When CSiTaV [P-3m1] is calculated with HSE06, the electronic density of states near the Fermi level (within about 0.4 eV) is 0.298 states/eV per atom.
We ran PET-OMat-S (machine-learned potential) on CaLaNiCu [Amm2] and found that its cell volume per atom is 23 Å3/atom.
We ran HISS on a (001)-oriented surface of As2GeNi5 [Immm] (11.2 Å thick) (remark: doubtful: it includes the strain energy of another functional's geometry) and found that its E_surf is 1.3 J/m².
When a (11-20)-oriented surface of AcMgO6Re [P312] (10.5 Å thick) is calculated with revTPSS, the ionization potential is 6.3 eV.
When a (001) thin film of BaCuSe2 (ca. 9 Å thick, in the ordered crystal's own setting) is calculated with HISS, the calculated band gap is 0.0 eV.
When the (111) surface of Y2FeGa6 [Fm-3m] (4.9 Å film) is calculated with HSE06, the net magnetic moment μ is 0.2 μB/atom.
We ran r2SCAN on La2Pd5Pt7Sb2 [Fmm2] and found that its cell volume per atom is 18 Å3/atom.
We ran PBEsol on a (10-11) thin film of Li2Na2PbSb2 (ca. 8 Å thick, in the ordered crystal's own setting, outermost Li sites occupied by Ag) and found that its mean nearest-neighbour distance is 2.825 Å, its vertical height h between the lowest and highest atoms is 6.198 Å and its substituent–host nearest-neighbor distance in the film is 2.660 Å.
We ran HISS on RbHgGaF6 [P312] and found that its calculated largest energy gap near the Fermi level is 6.164 eV and its calculated energy of the lowest unoccupied state relative to the highest occupied state is 6.164 eV.
We ran HSE06 on CuNb16Rh15 [I4/mmm] and found that its electronic density of states near the Fermi level (within about 0.4 eV) is 0.700 states/eV per atom.
When AlLa2Mg [Fm-3m] is calculated with HSE12s, the electronic density of states near the Fermi level (within about 0.2 eV) is 0.653 states/eV per atom and the ⟨vF⟩ is 2.977 10⁵ m/s.
When a gallium-for-indium substitution in chalcopyrite AISe (1 out of 10) is calculated with HSE03, the calculated largest energy gap near the Fermi level is 0.843 eV and the calculated energy of the lowest unoccupied state relative to the highest occupied state is 0.843 eV. When undoped AgInSe2 (chalcopyrite, I-42d) is measured, the band gap is 1.2 eV (direct).
When Ga2MoTi3 [P4/mmm] is calculated with SevenNet-0 (machine-learned potential), the cell volume per atom is 16 Å3/atom.
When silver at a substitutional site in palladium [Fm-3m] (1 out of 27) is calculated with PBEsol, the substitution energy E_sub is 0.0 eV.
We ran PBEsol+DMFT on a zirconium-for-titanium substitution (13-fold site) in CuMnTi4 [P4/mmm] (1 out of 16) and found that its largest long-lived d-shell local moment in the paramagnetic state is 0.435 μ_B and its max. instantaneous d moment is 1.880 μ_B.
When a neutral vacant germanium site in CuGeHfSi [P4/nmm] (supercell size: 32 atoms) is calculated with r2SCAN, the electronic density of states near the Fermi level (within about 0.4 eV) is 0.356 states/eV per atom.
When a neutral arsenic-on-phosphorus antisite defect in AlAs2In2P [I-4m2] (pure-element reservoirs, 30-atom supercell) is calculated with PBEsol, the formation enthalpy is 0.0 eV.
When a (010)-oriented surface of Al2Pt3ZnZr3 [Amm2] (6.1 Å thick) is calculated with r2SCAN, the E_surf is 2.2 J/m².
When As6Mo2NbTa [Cm] is calculated with HSE06 (remark: doubtful: it includes the strain energy of another functional's geometry), the formation energy per atom is -0.4 eV per atom.
We ran r²SCAN+rVV10 on the (010) surface of Ba2SnGe [Amm2] (10.3 Å film) and found that its electronic density of states near the Fermi level (within about 0.2 eV) is 0.700 states/eV per atom.
When Al2PtSiSr [I4mm] is calculated with r2SCAN, the unit cell dimension a is 4.228 Å and the cell length c is 10.98 Å.
We ran r²SCAN+rVV10 on a tungsten-for-tantalum substitution in tantalum disulphide [R-3m] (1 out of 8) and found that its electronic density of states near the Fermi level (within about 0.4 eV) is 0.453 states/eV per atom.
When a neutral vacant zinc site in Al2Ni5Zn [Cmmm] (supercell size: 32 atoms) is calculated with r2SCAN, the mean outward NN displacement Δr around the defect is -0.056 Å and the maximum host-atom displacement is 0.099 Å.
When MoP2 [Cmc21] is calculated with HISS, the electronic density of states near the Fermi level (within about 0.4 eV) is 0.105 states/eV per atom.